Compound	Symmetry	Case	Method	Remark	Result
bixbyite In<sub>2</sub>O<sub>3</sub>	-	hydrogen–vacancy complex (H<sub>i</sub>–v<sub>O</sub>), net spin moment: 1 μB for charge +2, 0 μB for charge +1, metastable defect configuration for charge +1	HISS	one charge is never the lowest (negative U); the pair isn't bound at some charges; the host also self-traps holes; such values missed their lab check	vertical emission energy if radiative (hole capture at charge +1) 2.29 eV
beta-Si<sub>3</sub>N<sub>4</sub>	-	vacancy–germanium complex (v<sub>N</sub>–Ge<sub>Si</sub>), N site in a shell of 3 Si, mean radius 1.74 Å, charge states -2 and -3 with net moments of 1 μB and 0 μB respectively, the -2 state being metastable	DD-r2SCAN	it has rearranged away from the named sites; such values missed their lab check	vertical emission energy if radiative (electron capture at charge -2) 1.11 eV; vertical photoionization energy (electron release from charge -3) 3.35 eV; vertical emission energy if radiative (hole capture at charge -3) 3.60 eV; vertical photoionization energy (hole release from charge -2) 5.84 eV
monoclinic ZrO<sub>2</sub>	-	mercury-for-zirconium substitution (Hg<sub>Zr</sub>), net spin moment: 1 μB for charge -1, 0 μB for charge -2	HSE06	one charge is never the lowest (negative U); such energies were too low in their lab check	vertical emission energy if radiative (electron capture at charge -1) 2.97 eV; vertical photoionization energy (electron release from charge -2) 4.76 eV
sapphire (Al<sub>2</sub>O<sub>3</sub>)	-	chromium-for-aluminum substitution (Cr<sub>Al</sub>), net spin moment: 1 μB for charge +2, 2 μB for charge +1	HISS	such values missed their lab check	vertical emission energy if radiative (electron capture at charge +2) 7.79 eV; vertical photoionization energy (hole release from charge +2) 1.65 eV
baddeleyite-type HfO<sub>2</sub>	-	interstitial fluorine atom (F<sub>i</sub>), net spin moment: 1 μB for charge 0, 0 μB for charge -1, metastable defect configuration for charge 0	DD-r2SCAN	such values missed their lab check	vertical emission energy if radiative (electron capture at charge 0) 3.14 eV; vertical photoionization energy (electron release from charge -1) 6.34 eV
4H-SiC	P6<sub>3</sub>mc	vacancy–titanium complex (v<sub>C</sub>–Ti<sub>Si</sub>), hk configuration, C(h) and Si(k) sites, total magnetic moment 0 μ_B for q = +2 and 1 μ_B for q = +1	HSE06	such energies were too low in their lab check	vertical emission energy if radiative (electron capture at charge +2) 1.83 eV; vertical photoionization energy (electron release from charge +1) 2.71 eV; vertical emission energy if radiative (hole capture at charge +1) 0.43 eV; vertical photoionization energy (hole release from charge +2) 1.31 eV
sinoite (Si<sub>2</sub>N<sub>2</sub>O)	-	interstitial hydrogen atom (H<sub>i</sub>), net spin moment: 1 μB for charge 0, 0 μB for charge -1	DD-r2SCAN	one charge is never the lowest (negative U); such values missed their lab check	vertical emission energy if radiative (electron capture at charge 0) 1.47 eV; vertical photoionization energy (electron release from charge -1) 6.42 eV; vertical emission energy if radiative (hole capture at charge -1) 1.62 eV; vertical photoionization energy (hole release from charge 0) 6.58 eV
alpha-quartz SiO2	P3221	vacancy of Si, net spin 1 μB at charge -3 and 0 μB at charge -4, in a metastable form at charge -4	HISS	an unsure charge correction; such values missed their lab check	vertical emission energy if radiative (electron capture at charge -3) 0.95 eV; vertical photoionization energy (hole release from charge -3) 8.02 eV
InGaZnO4	P2/m	Zn on Ga's site, with its cations ordered, net spin 1 μB at charge 0 and 0 μB at charge -1	DD-r2SCAN	such values missed their lab check	vertical emission energy if radiative (electron capture at charge 0) 1.59 eV; vertical photoionization energy (electron release from charge -1) 3.71 eV; vertical emission energy if radiative (hole capture at charge -1) 0.37 eV; vertical photoionization energy (hole release from charge 0) 2.49 eV
monoclinic Ga<sub>2</sub>O<sub>3</sub>	-	interstitial carbon atom (C<sub>i</sub>), net spin moment: 1 μB for charge +3, 0 μB for charge +2, metastable defect configuration for charge +3	HISS	one charge is never the lowest (negative U); such values missed their lab check	vertical emission energy if radiative (electron capture at charge +3) 1.24 eV
alpha-GaN	-	native gallium interstitial (Ga<sub>i</sub>), net spin moment: 1 μB for charge +2, 0 μB for charge +1	HISS	such values missed their lab check	vertical emission energy if radiative (electron capture at charge +2) 0.50 eV; vertical photoionization energy (electron release from charge +1) 2.73 eV; vertical emission energy if radiative (hole capture at charge +1) 1.33 eV; vertical photoionization energy (hole release from charge +2) 3.56 eV
zinc-blende SiGe	F-43m	Mn on Si's site, an ordered alloy, net spin 2 μB at charge +1 and 3 μB at charge 0	HISS	may be a broken-symmetry spin state; such values missed their lab check	vertical emission energy if radiative (electron capture at charge +1) 1.04 eV; vertical photoionization energy (electron release from charge 0) 1.27 eV; vertical emission energy if radiative (hole capture at charge 0) 0.08 eV; vertical photoionization energy (hole release from charge +1) 0.31 eV
wurtzite AlN	-	calcium-for-aluminum substitution (Ca<sub>Al</sub>), net spin moment: 1 μB for charge 0, 0 μB for charge -1	HSE06	such energies were too low in their lab check	vertical emission energy if radiative (electron capture at charge 0) 3.75 eV; vertical photoionization energy (electron release from charge -1) 5.23 eV; vertical emission energy if radiative (hole capture at charge -1) 0.36 eV; vertical photoionization energy (hole release from charge 0) 1.84 eV
diamond cubic Si	Fd-3m	substitutional beryllium dopant (Be<sub>Si</sub>), net spin moment: 0 μB for charge 0, 1 μB for charge -1	DD-r2SCAN	the spin is unsure; depends on the cell's size; such values missed their lab check	vertical emission energy if radiative (electron capture at charge 0) 1.01 eV; vertical photoionization energy (electron release from charge -1) 1.04 eV; vertical emission energy if radiative (hole capture at charge -1) 0.10 eV; vertical photoionization energy (hole release from charge 0) 0.13 eV